Relaxed structures from a DFT study of the reaction InMe2* → InMe* + Me* (further dissociation; following InMe3 → InMe2* + Me*; the grafted In is bonded to two O of the surface) on bare wurtzite ZnO(10-10)

They can include metastable forms and reference structures, such as a clean host or a free molecule. Learned potentials proposed many of the starting structures, and made any amorphous part.

A slab (C3H9InO64Zn64), relaxed in r2SCAN+rVV10 with the first 64 atoms held:
141
Lattice="12.9027 0 0 0 10.3924 0 0 0 25" pbc="T T F"
O 1.611 1.972 6
O 4.837 1.972 6
O 8.062 1.972 6
O 11.288 1.972 6
O 1.611 7.168 6
O 4.837 7.168 6
O 8.062 7.168 6
O 11.288 7.168 6
Zn 1.607 0.163 6.344
Zn 4.833 0.163 6.344
Zn 8.059 0.163 6.344
Zn 11.284 0.163 6.344
Zn 1.607 5.359 6.344
Zn 4.833 5.359 6.344
Zn 8.059 5.359 6.344
Zn 11.284 5.359 6.344
Zn 3.224 2.578 6.815
Zn 6.45 2.578 6.815
Zn 9.675 2.578 6.815
Zn 12.901 2.578 6.815
Zn 3.224 7.774 6.815
Zn 6.45 7.774 6.815
Zn 9.675 7.774 6.815
Zn 12.901 7.774 6.815
O 3.22 4.541 6.964
O 6.446 4.541 6.964
O 9.671 4.541 6.964
O 12.897 4.541 6.964
O 3.22 9.737 6.964
O 6.446 9.737 6.964
O 9.671 9.737 6.964
O 12.897 9.737 6.964
O 0.003 1.941 8.765
O 3.228 1.941 8.765
O 6.454 1.941 8.765
O 9.68 1.941 8.765
O 0.003 7.137 8.765
O 3.228 7.137 8.765
O 6.454 7.137 8.765
O 9.68 7.137 8.765
Zn -0.001 5.179 8.878
Zn 3.225 5.179 8.878
Zn 6.45 5.179 8.878
Zn 9.676 5.179 8.878
Zn -0.001 10.376 8.878
Zn 3.225 10.376 8.878
Zn 6.45 10.376 8.878
Zn 9.676 10.376 8.878
Zn 1.616 2.556 9.675
Zn 4.841 2.556 9.675
Zn 8.067 2.556 9.675
Zn 11.293 2.556 9.675
Zn 1.616 7.752 9.675
Zn 4.841 7.752 9.675
Zn 8.067 7.752 9.675
Zn 11.293 7.752 9.675
O 1.612 4.53 9.758
O 4.838 4.53 9.758
O 8.064 4.53 9.758
O 11.289 4.53 9.758
O 1.612 9.726 9.758
O 4.838 9.726 9.758
O 8.064 9.726 9.758
O 11.289 9.726 9.758
O 1.629 7.113 11.533
O 1.613 1.939 11.558
O 4.833 1.917 11.563
O 8.065 1.928 11.565
O 11.284 1.946 11.562
Zn 1.64 5.148 11.643
Zn 4.827 5.16 11.647
Zn 8.06 5.165 11.641
Zn 11.287 5.175 11.635
O 4.833 7.136 11.558
O 8.074 7.144 11.575
O 11.306 7.146 11.573
Zn 1.651 10.364 11.604
Zn 11.256 10.368 11.606
Zn 4.827 10.333 11.662
Zn 8.06 10.343 11.655
Zn 0.004 2.636 12.402
Zn 6.442 2.578 12.441
Zn 9.67 2.599 12.442
O 12.9 9.691 12.406
Zn 3.226 2.552 12.474
O 6.451 4.538 12.548
O 0.002 4.579 12.55
Zn 0.055 7.716 12.491
Zn 3.201 7.779 12.469
Zn 6.438 7.768 12.454
Zn 9.695 7.783 12.452
O 3.234 4.507 12.562
O 9.678 4.557 12.557
O 3.202 9.749 12.598
O 6.45 9.73 12.572
O 9.69 9.749 12.592
Zn 0.057 10.368 14.186
O 12.897 1.927 14.286
O 3.208 7.156 14.311
O 3.189 1.863 14.384
O 6.445 1.933 14.359
O 9.691 1.958 14.366
O 6.451 7.144 14.377
O 0.086 7.206 14.402
O 9.713 7.192 14.392
Zn 9.699 0.002 14.52
Zn 0.032 5.242 14.504
Zn 3.218 5.211 14.508
Zn 6.436 5.171 14.501
Zn 9.687 5.209 14.503
Zn 6.428 10.357 14.528
Zn 3.133 10.277 14.575
Zn 11.319 2.802 14.922
Zn 1.595 2.736 14.992
Zn 4.798 2.724 14.958
Zn 8.054 2.773 14.954
Zn 4.798 7.924 14.994
Zn 11.352 7.946 14.999
Zn 8.057 7.968 14.976
O 1.613 4.541 15.295
O 4.829 4.534 15.297
O 8.072 4.584 15.297
O 11.312 4.601 15.301
O 4.804 9.747 15.337
O 8.086 9.782 15.327
O 11.408 9.829 15.329
O 1.44 9.707 15.39
Zn 1.693 7.673 15.579
In 12.887 9.961 17.038
H 12.674 2.337 17.201
H 1.475 1.816 17.264
H 3.215 6.611 17.339
H 12.092 7.323 17.28
C 2.237 7.103 17.387
C 0.46 1.595 17.614
H 1.539 6.372 17.797
C 12.045 8.193 17.944
H 2.324 7.938 18.088
H 11.002 8.41 18.183
H 0.462 1.723 18.697
H 12.572 7.911 18.854

A slab (C3H9InO64Zn64), relaxed in r2SCAN+rVV10 with the first 64 atoms held:
141
Lattice="12.9027 0 0 0 10.3924 0 0 0 25" pbc="T T F"
O 1.611 1.972 6
O 4.837 1.972 6
O 8.062 1.972 6
O 11.288 1.972 6
O 1.611 7.168 6
O 4.837 7.168 6
O 8.062 7.168 6
O 11.288 7.168 6
Zn 1.607 0.163 6.344
Zn 4.833 0.163 6.344
Zn 8.059 0.163 6.344
Zn 11.284 0.163 6.344
Zn 1.607 5.359 6.344
Zn 4.833 5.359 6.344
Zn 8.059 5.359 6.344
Zn 11.284 5.359 6.344
Zn 3.224 2.578 6.815
Zn 6.45 2.578 6.815
Zn 9.675 2.578 6.815
Zn 12.901 2.578 6.815
Zn 3.224 7.774 6.815
Zn 6.45 7.774 6.815
Zn 9.675 7.774 6.815
Zn 12.901 7.774 6.815
O 3.22 4.541 6.964
O 6.446 4.541 6.964
O 9.671 4.541 6.964
O 12.897 4.541 6.964
O 3.22 9.737 6.964
O 6.446 9.737 6.964
O 9.671 9.737 6.964
O 12.897 9.737 6.964
O 0.003 1.941 8.765
O 3.228 1.941 8.765
O 6.454 1.941 8.765
O 9.68 1.941 8.765
O 0.003 7.137 8.765
O 3.228 7.137 8.765
O 6.454 7.137 8.765
O 9.68 7.137 8.765
Zn -0.001 5.179 8.878
Zn 3.225 5.179 8.878
Zn 6.45 5.179 8.878
Zn 9.676 5.179 8.878
Zn -0.001 10.376 8.878
Zn 3.225 10.376 8.878
Zn 6.45 10.376 8.878
Zn 9.676 10.376 8.878
Zn 1.616 2.556 9.675
Zn 4.841 2.556 9.675
Zn 8.067 2.556 9.675
Zn 11.293 2.556 9.675
Zn 1.616 7.752 9.675
Zn 4.841 7.752 9.675
Zn 8.067 7.752 9.675
Zn 11.293 7.752 9.675
O 1.612 4.53 9.758
O 4.838 4.53 9.758
O 8.064 4.53 9.758
O 11.289 4.53 9.758
O 1.612 9.726 9.758
O 4.838 9.726 9.758
O 8.064 9.726 9.758
O 11.289 9.726 9.758
O 1.628 7.113 11.533
O 1.613 1.94 11.558
O 4.833 1.918 11.563
O 8.065 1.928 11.565
O 11.284 1.946 11.562
Zn 1.64 5.148 11.643
Zn 4.827 5.16 11.647
Zn 8.06 5.165 11.641
Zn 11.287 5.176 11.635
O 4.832 7.136 11.558
O 8.073 7.144 11.575
O 11.306 7.147 11.573
Zn 1.651 10.365 11.603
Zn 11.256 10.369 11.606
Zn 4.826 10.333 11.662
Zn 8.059 10.343 11.654
Zn 0.004 2.637 12.402
Zn 6.442 2.578 12.441
Zn 9.67 2.6 12.442
O 12.9 9.691 12.406
Zn 3.226 2.553 12.474
O 6.451 4.538 12.547
Zn 0.055 7.717 12.49
Zn 3.2 7.78 12.469
Zn 6.438 7.768 12.453
Zn 9.694 7.784 12.452
O 3.233 4.508 12.562
O 0.001 4.58 12.55
O 9.678 4.558 12.558
O 3.202 9.75 12.598
O 6.45 9.73 12.572
O 9.69 9.75 12.591
Zn 0.057 10.368 14.186
O 12.897 1.928 14.286
O 3.207 7.157 14.311
O 3.188 1.864 14.384
O 6.445 1.934 14.36
O 9.692 1.959 14.366
O 6.451 7.144 14.376
O 0.085 7.207 14.401
O 9.712 7.192 14.392
Zn 9.697 0.003 14.518
Zn 0.031 5.243 14.504
Zn 3.219 5.212 14.509
Zn 6.436 5.172 14.5
Zn 9.687 5.209 14.504
Zn 6.427 10.358 14.528
Zn 3.133 10.278 14.576
Zn 11.319 2.803 14.924
Zn 1.594 2.737 14.99
Zn 4.798 2.725 14.959
Zn 8.054 2.773 14.954
Zn 4.798 7.925 14.994
Zn 11.351 7.946 14.998
Zn 8.056 7.968 14.975
O 1.613 4.542 15.295
O 4.829 4.536 15.297
O 8.072 4.584 15.298
O 11.312 4.602 15.303
O 4.804 9.748 15.336
O 8.085 9.783 15.327
O 11.407 9.829 15.326
O 1.439 9.709 15.39
Zn 1.693 7.674 15.578
In 12.884 9.959 17.037
H 12.644 2.332 17.211
H 1.452 1.831 17.259
H 12.109 7.314 17.272
H 3.227 6.647 17.351
C 2.233 7.107 17.388
C 0.441 1.596 17.615
H 1.552 6.352 17.783
C 12.036 8.187 17.931
H 2.284 7.939 18.097
H 10.986 8.394 18.145
H 0.45 1.719 18.699
H 12.544 7.914 18.855

A slab (C3H9InO64Zn64), relaxed in r2SCAN+rVV10 with the first 64 atoms held:
141
Lattice="12.9027 0 0 0 10.3924 0 0 0 25" pbc="T T F"
O 1.611 1.972 6
O 4.837 1.972 6
O 8.062 1.972 6
O 11.288 1.972 6
O 1.611 7.168 6
O 4.837 7.168 6
O 8.062 7.168 6
O 11.288 7.168 6
Zn 1.607 0.163 6.344
Zn 4.833 0.163 6.344
Zn 8.059 0.163 6.344
Zn 11.284 0.163 6.344
Zn 1.607 5.359 6.344
Zn 4.833 5.359 6.344
Zn 8.059 5.359 6.344
Zn 11.284 5.359 6.344
Zn 3.224 2.578 6.815
Zn 6.45 2.578 6.815
Zn 9.675 2.578 6.815
Zn 12.901 2.578 6.815
Zn 3.224 7.774 6.815
Zn 6.45 7.774 6.815
Zn 9.675 7.774 6.815
Zn 12.901 7.774 6.815
O 3.22 4.541 6.964
O 6.446 4.541 6.964
O 9.671 4.541 6.964
O 12.897 4.541 6.964
O 3.22 9.737 6.964
O 6.446 9.737 6.964
O 9.671 9.737 6.964
O 12.897 9.737 6.964
O 0.003 1.941 8.765
O 3.228 1.941 8.765
O 6.454 1.941 8.765
O 9.68 1.941 8.765
O 0.003 7.137 8.765
O 3.228 7.137 8.765
O 6.454 7.137 8.765
O 9.68 7.137 8.765
Zn -0.001 5.179 8.878
Zn 3.225 5.179 8.878
Zn 6.45 5.179 8.878
Zn 9.676 5.179 8.878
Zn -0.001 10.376 8.878
Zn 3.225 10.376 8.878
Zn 6.45 10.376 8.878
Zn 9.676 10.376 8.878
Zn 1.616 2.556 9.675
Zn 4.841 2.556 9.675
Zn 8.067 2.556 9.675
Zn 11.293 2.556 9.675
Zn 1.616 7.752 9.675
Zn 4.841 7.752 9.675
Zn 8.067 7.752 9.675
Zn 11.293 7.752 9.675
O 1.612 4.53 9.758
O 4.838 4.53 9.758
O 8.064 4.53 9.758
O 11.289 4.53 9.758
O 1.612 9.726 9.758
O 4.838 9.726 9.758
O 8.064 9.726 9.758
O 11.289 9.726 9.758
O 1.628 7.113 11.533
O 1.611 1.939 11.558
O 4.833 1.917 11.562
O 8.064 1.928 11.565
O 11.284 1.947 11.562
Zn 1.641 5.149 11.642
Zn 4.827 5.159 11.647
Zn 8.059 5.165 11.641
Zn 11.287 5.177 11.634
O 4.834 7.135 11.556
O 8.073 7.145 11.576
O 11.309 7.148 11.577
Zn 1.65 10.364 11.604
Zn 11.256 10.369 11.606
Zn 4.826 10.332 11.662
Zn 8.058 10.343 11.654
Zn 0.004 2.641 12.401
Zn 6.442 2.578 12.442
Zn 9.669 2.6 12.441
Zn 9.694 7.786 12.45
O 12.899 9.69 12.407
Zn 3.225 2.549 12.474
O 6.451 4.538 12.549
Zn 0.058 7.716 12.496
Zn 3.203 7.781 12.465
Zn 6.437 7.766 12.457
O 3.233 4.504 12.558
O 0.002 4.584 12.551
O 9.678 4.558 12.556
O 3.201 9.75 12.598
O 6.45 9.729 12.572
O 9.689 9.751 12.591
Zn 0.054 10.375 14.185
O 12.892 1.934 14.285
O 3.21 7.15 14.301
O 3.187 1.863 14.383
O 6.444 1.931 14.359
O 9.689 1.96 14.366
O 6.448 7.144 14.379
O 0.095 7.209 14.414
O 9.713 7.194 14.39
Zn 9.696 0.003 14.519
Zn 0.034 5.241 14.505
Zn 3.219 5.207 14.503
Zn 6.434 5.172 14.503
Zn 9.685 5.211 14.502
Zn 6.426 10.355 14.528
Zn 3.132 10.276 14.577
Zn 11.313 2.808 14.922
Zn 1.593 2.734 14.992
Zn 4.797 2.721 14.958
Zn 8.051 2.774 14.954
Zn 4.791 7.919 15.002
Zn 11.352 7.946 14.993
Zn 8.055 7.967 14.976
O 1.615 4.539 15.297
O 4.827 4.531 15.297
O 8.072 4.585 15.297
O 11.311 4.608 15.301
O 4.803 9.745 15.336
O 8.085 9.781 15.328
O 11.406 9.829 15.324
O 1.434 9.719 15.39
Zn 1.699 7.68 15.577
In 12.879 9.96 17.037
H 12.656 2.334 17.2
H 1.458 1.82 17.284
H 12.216 7.287 17.316
H 2.705 6.162 17.373
C 2.434 7.22 17.351
H 3.34 7.813 17.53
C 0.44 1.595 17.622
C 12.021 8.182 17.916
H 10.943 8.346 17.994
H 1.758 7.407 18.187
H 0.427 1.723 18.704
H 12.416 7.981 18.912

A slab (C3H9InO64Zn64), relaxed in r2SCAN+rVV10 with the first 64 atoms held:
141
Lattice="12.9027 0 0 0 10.3924 0 0 0 25" pbc="T T F"
O 1.611 1.972 6
O 4.837 1.972 6
O 8.062 1.972 6
O 11.288 1.972 6
O 1.611 7.168 6
O 4.837 7.168 6
O 8.062 7.168 6
O 11.288 7.168 6
Zn 1.607 0.163 6.344
Zn 4.833 0.163 6.344
Zn 8.059 0.163 6.344
Zn 11.284 0.163 6.344
Zn 1.607 5.359 6.344
Zn 4.833 5.359 6.344
Zn 8.059 5.359 6.344
Zn 11.284 5.359 6.344
Zn 3.224 2.578 6.815
Zn 6.45 2.578 6.815
Zn 9.676 2.578 6.815
Zn 12.901 2.578 6.815
Zn 3.224 7.774 6.815
Zn 6.45 7.774 6.815
Zn 9.676 7.774 6.815
Zn 12.901 7.774 6.815
O 3.22 4.541 6.964
O 6.446 4.541 6.964
O 9.672 4.541 6.964
O 12.897 4.541 6.964
O 3.22 9.737 6.964
O 6.446 9.737 6.964
O 9.672 9.737 6.964
O 12.897 9.737 6.964
O 0.003 1.941 8.765
O 3.228 1.941 8.765
O 6.454 1.941 8.765
O 9.68 1.941 8.765
O 0.003 7.137 8.765
O 3.228 7.137 8.765
O 6.454 7.137 8.765
O 9.68 7.137 8.765
Zn -0.001 5.179 8.878
Zn 3.225 5.179 8.878
Zn 6.45 5.179 8.878
Zn 9.676 5.179 8.878
Zn -0.001 10.376 8.878
Zn 3.225 10.376 8.878
Zn 6.45 10.376 8.878
Zn 9.676 10.376 8.878
Zn 1.616 2.556 9.675
Zn 4.841 2.556 9.675
Zn 8.067 2.556 9.675
Zn 11.293 2.556 9.675
Zn 1.616 7.752 9.675
Zn 4.841 7.752 9.675
Zn 8.067 7.752 9.675
Zn 11.293 7.752 9.675
O 1.612 4.53 9.758
O 4.838 4.53 9.758
O 8.064 4.53 9.758
O 11.289 4.53 9.758
O 1.612 9.726 9.758
O 4.838 9.726 9.758
O 8.064 9.726 9.758
O 11.289 9.726 9.758
O 1.629 7.112 11.532
O 1.613 1.939 11.558
O 4.833 1.917 11.562
O 8.065 1.928 11.565
O 11.284 1.945 11.561
Zn 1.64 5.147 11.644
Zn 4.827 5.16 11.648
Zn 8.059 5.165 11.642
Zn 11.287 5.175 11.635
O 4.833 7.136 11.558
O 8.073 7.144 11.575
O 11.306 7.146 11.573
Zn 1.65 10.365 11.604
Zn 11.256 10.368 11.606
Zn 4.826 10.333 11.663
Zn 8.06 10.343 11.655
Zn 0.004 2.636 12.401
Zn 6.442 2.578 12.441
Zn 9.67 2.599 12.443
O 12.9 9.691 12.407
Zn 3.227 2.551 12.474
O 6.451 4.538 12.548
Zn 0.056 7.716 12.49
Zn 3.201 7.779 12.468
Zn 6.438 7.768 12.454
Zn 9.694 7.784 12.452
O 3.233 4.507 12.562
O 0.001 4.579 12.55
O 9.678 4.557 12.557
O 3.201 9.749 12.598
O 6.45 9.73 12.573
O 9.69 9.749 12.592
Zn 0.058 10.367 14.188
O 12.896 1.927 14.285
O 3.207 7.156 14.31
O 3.19 1.863 14.383
O 6.444 1.933 14.359
O 9.692 1.959 14.366
O 6.451 7.145 14.376
O 0.088 7.207 14.401
O 9.712 7.192 14.391
Zn 9.699 0.003 14.52
Zn 0.032 5.242 14.505
Zn 3.218 5.212 14.51
Zn 6.436 5.172 14.5
Zn 9.686 5.209 14.503
Zn 6.427 10.358 14.529
Zn 3.132 10.277 14.577
Zn 11.319 2.804 14.924
Zn 1.594 2.735 14.986
Zn 4.798 2.726 14.959
Zn 8.054 2.772 14.954
Zn 4.797 7.923 14.994
Zn 11.352 7.943 14.997
Zn 8.057 7.969 14.975
O 1.613 4.539 15.295
O 4.829 4.536 15.297
O 8.072 4.583 15.297
O 11.312 4.604 15.302
O 4.804 9.746 15.336
O 8.086 9.784 15.327
O 11.407 9.826 15.327
O 1.439 9.709 15.393
Zn 1.694 7.675 15.579
In 12.88 9.957 17.04
H 12.636 2.329 17.19
H 1.44 1.833 17.303
H 3.232 6.626 17.334
H 12.099 7.31 17.271
C 2.248 7.103 17.384
C 0.419 1.596 17.623
H 1.56 6.361 17.79
C 12.05 8.179 17.938
H 2.322 7.937 18.089
H 11.007 8.386 18.185
H 0.387 1.723 18.706
H 12.584 7.896 18.843

A slab (C3H9InO64Zn64), relaxed in r2SCAN+rVV10 with the first 64 atoms held:
141
Lattice="12.9027 0 0 0 10.3924 0 0 0 27.5" pbc="T T F"
O 1.611 1.972 6
O 4.837 1.972 6
O 8.062 1.972 6
O 11.288 1.972 6
O 1.611 7.168 6
O 4.837 7.168 6
O 8.062 7.168 6
O 11.288 7.168 6
Zn 1.607 0.163 6.344
Zn 4.833 0.163 6.344
Zn 8.059 0.163 6.344
Zn 11.284 0.163 6.344
Zn 1.607 5.359 6.344
Zn 4.833 5.359 6.344
Zn 8.059 5.359 6.344
Zn 11.284 5.359 6.344
Zn 3.224 2.578 6.815
Zn 6.45 2.578 6.815
Zn 9.675 2.578 6.815
Zn 12.901 2.578 6.815
Zn 3.224 7.774 6.815
Zn 6.45 7.774 6.815
Zn 9.675 7.774 6.815
Zn 12.901 7.774 6.815
O 3.22 4.541 6.964
O 6.446 4.541 6.964
O 9.671 4.541 6.964
O 12.897 4.541 6.964
O 3.22 9.737 6.964
O 6.446 9.737 6.964
O 9.671 9.737 6.964
O 12.897 9.737 6.964
O 0.003 1.941 8.765
O 3.228 1.941 8.765
O 6.454 1.941 8.765
O 9.68 1.941 8.765
O 0.003 7.137 8.765
O 3.228 7.137 8.765
O 6.454 7.137 8.765
O 9.68 7.137 8.765
Zn -0.001 5.179 8.878
Zn 3.225 5.179 8.878
Zn 6.45 5.179 8.878
Zn 9.676 5.179 8.878
Zn -0.001 10.376 8.878
Zn 3.225 10.376 8.878
Zn 6.45 10.376 8.878
Zn 9.676 10.376 8.878
Zn 1.616 2.556 9.675
Zn 4.841 2.556 9.675
Zn 8.067 2.556 9.675
Zn 11.293 2.556 9.675
Zn 1.616 7.752 9.675
Zn 4.841 7.752 9.675
Zn 8.067 7.752 9.675
Zn 11.293 7.752 9.675
O 1.612 4.53 9.758
O 4.838 4.53 9.758
O 8.064 4.53 9.758
O 11.289 4.53 9.758
O 1.612 9.726 9.758
O 4.838 9.726 9.758
O 8.064 9.726 9.758
O 11.289 9.726 9.758
O 1.628 7.113 11.533
O 1.613 1.94 11.558
O 4.833 1.918 11.563
O 8.065 1.928 11.565
O 11.284 1.947 11.563
Zn 1.64 5.147 11.644
Zn 4.827 5.161 11.647
Zn 8.059 5.165 11.641
Zn 11.287 5.176 11.635
O 4.833 7.136 11.558
O 8.074 7.145 11.575
O 11.306 7.146 11.573
Zn 1.652 10.365 11.603
Zn 11.255 10.369 11.605
Zn 4.827 10.333 11.662
Zn 8.06 10.343 11.654
Zn 0.004 2.638 12.402
Zn 6.443 2.578 12.442
Zn 9.669 2.601 12.442
O 12.9 9.69 12.403
Zn 3.226 2.553 12.474
O 6.451 4.539 12.549
Zn 0.055 7.715 12.49
Zn 3.2 7.779 12.469
Zn 6.438 7.769 12.453
Zn 9.694 7.784 12.452
O 3.234 4.508 12.562
O 0.001 4.581 12.551
O 9.678 4.559 12.558
O 3.202 9.749 12.596
O 6.451 9.731 12.573
O 9.69 9.75 12.592
Zn 0.057 10.368 14.181
O 12.897 1.928 14.286
O 3.207 7.156 14.311
O 3.188 1.866 14.385
O 6.446 1.935 14.361
O 9.689 1.96 14.366
O 6.45 7.145 14.377
O 0.085 7.208 14.403
O 9.714 7.193 14.392
Zn 9.696 0.004 14.519
Zn 0.03 5.244 14.507
Zn 3.218 5.211 14.51
Zn 6.433 5.172 14.502
Zn 9.687 5.21 14.505
Zn 6.429 10.359 14.528
Zn 3.134 10.28 14.573
Zn 11.318 2.801 14.922
Zn 1.593 2.739 14.993
Zn 4.798 2.725 14.958
Zn 8.055 2.777 14.958
Zn 4.797 7.926 14.994
Zn 8.057 7.966 14.974
Zn 11.352 7.953 14.998
O 1.612 4.544 15.298
O 4.827 4.534 15.301
O 8.071 4.588 15.3
O 11.311 4.6 15.303
O 4.805 9.749 15.335
O 8.086 9.781 15.328
O 11.408 9.835 15.326
O 1.441 9.71 15.383
Zn 1.693 7.673 15.578
In 12.895 9.969 17.033
H 12.697 2.347 17.19
H 1.497 1.818 17.266
H 12.116 7.326 17.272
H 3.237 6.665 17.353
C 2.248 7.135 17.392
C 0.477 1.602 17.608
H 1.567 6.396 17.816
C 12.051 8.198 17.933
H 2.317 7.984 18.08
H 11.003 8.406 18.158
H 0.472 1.73 18.691
H 12.569 7.924 18.852

A slab (C3H9InO64Zn64), relaxed in r2SCAN+rVV10 with the first 64 atoms held:
141
Lattice="12.9027 0 0 0 10.3924 0 0 0 27.5" pbc="T T F"
O 1.611 1.972 6
O 4.837 1.972 6
O 8.062 1.972 6
O 11.288 1.972 6
O 1.611 7.168 6
O 4.837 7.168 6
O 8.062 7.168 6
O 11.288 7.168 6
Zn 1.607 0.163 6.344
Zn 4.833 0.163 6.344
Zn 8.059 0.163 6.344
Zn 11.284 0.163 6.344
Zn 1.607 5.359 6.344
Zn 4.833 5.359 6.344
Zn 8.059 5.359 6.344
Zn 11.284 5.359 6.344
Zn 3.224 2.578 6.815
Zn 6.45 2.578 6.815
Zn 9.675 2.578 6.815
Zn 12.901 2.578 6.815
Zn 3.224 7.774 6.815
Zn 6.45 7.774 6.815
Zn 9.675 7.774 6.815
Zn 12.901 7.774 6.815
O 3.22 4.541 6.964
O 6.446 4.541 6.964
O 9.671 4.541 6.964
O 12.897 4.541 6.964
O 3.22 9.737 6.964
O 6.446 9.737 6.964
O 9.671 9.737 6.964
O 12.897 9.737 6.964
O 0.003 1.941 8.765
O 3.228 1.941 8.765
O 6.454 1.941 8.765
O 9.68 1.941 8.765
O 0.003 7.137 8.765
O 3.228 7.137 8.765
O 6.454 7.137 8.765
O 9.68 7.137 8.765
Zn -0.001 5.179 8.878
Zn 3.225 5.179 8.878
Zn 6.45 5.179 8.878
Zn 9.676 5.179 8.878
Zn -0.001 10.376 8.878
Zn 3.225 10.376 8.878
Zn 6.45 10.376 8.878
Zn 9.676 10.376 8.878
Zn 1.616 2.556 9.675
Zn 4.841 2.556 9.675
Zn 8.067 2.556 9.675
Zn 11.293 2.556 9.675
Zn 1.616 7.752 9.675
Zn 4.841 7.752 9.675
Zn 8.067 7.752 9.675
Zn 11.293 7.752 9.675
O 1.612 4.53 9.758
O 4.838 4.53 9.758
O 8.064 4.53 9.758
O 11.289 4.53 9.758
O 1.612 9.726 9.758
O 4.838 9.726 9.758
O 8.064 9.726 9.758
O 11.289 9.726 9.758
O 1.628 7.113 11.533
O 1.613 1.939 11.558
O 4.833 1.917 11.563
O 8.065 1.928 11.565
O 11.284 1.946 11.562
Zn 1.64 5.148 11.643
Zn 4.828 5.16 11.647
Zn 8.06 5.165 11.641
Zn 11.287 5.176 11.635
O 4.833 7.136 11.558
O 8.074 7.144 11.575
O 11.306 7.147 11.573
Zn 1.651 10.364 11.604
Zn 11.256 10.368 11.606
Zn 4.827 10.333 11.662
Zn 8.06 10.343 11.655
Zn 0.005 2.637 12.402
Zn 6.443 2.578 12.441
Zn 9.67 2.599 12.442
O 12.9 9.692 12.407
Zn 3.226 2.553 12.474
O 6.451 4.538 12.547
O 0.001 4.579 12.55
Zn 0.055 7.717 12.49
Zn 3.201 7.779 12.469
Zn 6.438 7.767 12.454
Zn 9.694 7.784 12.452
O 3.234 4.508 12.561
O 9.678 4.557 12.557
O 3.202 9.749 12.597
O 6.451 9.73 12.572
O 9.69 9.75 12.592
Zn 0.057 10.369 14.187
O 12.898 1.928 14.287
O 3.209 7.156 14.311
O 3.189 1.864 14.384
O 6.446 1.933 14.359
O 9.692 1.958 14.366
O 6.451 7.144 14.376
O 0.086 7.207 14.401
O 9.714 7.192 14.391
Zn 9.699 0.002 14.52
Zn 0.031 5.242 14.503
Zn 3.219 5.211 14.509
Zn 6.436 5.172 14.501
Zn 9.687 5.209 14.503
Zn 6.429 10.358 14.528
Zn 3.133 10.277 14.575
Zn 11.318 2.803 14.923
Zn 1.596 2.737 14.991
Zn 4.799 2.724 14.959
Zn 8.055 2.774 14.954
Zn 4.798 7.926 14.994
Zn 11.352 7.946 14.999
Zn 8.057 7.967 14.975
O 1.613 4.542 15.295
O 4.829 4.534 15.297
O 8.073 4.585 15.297
O 11.312 4.602 15.302
O 4.805 9.749 15.336
O 8.086 9.782 15.327
O 11.408 9.829 15.328
O 1.44 9.706 15.389
Zn 1.694 7.673 15.577
In 12.889 9.955 17.038
H 12.678 2.331 17.211
H 1.479 1.807 17.258
H 3.227 6.641 17.345
H 12.101 7.313 17.273
C 2.238 7.109 17.387
C 0.466 1.587 17.616
H 1.554 6.361 17.789
C 12.041 8.185 17.935
H 2.299 7.944 18.092
H 10.994 8.397 18.162
H 0.478 1.712 18.699
H 12.559 7.907 18.852
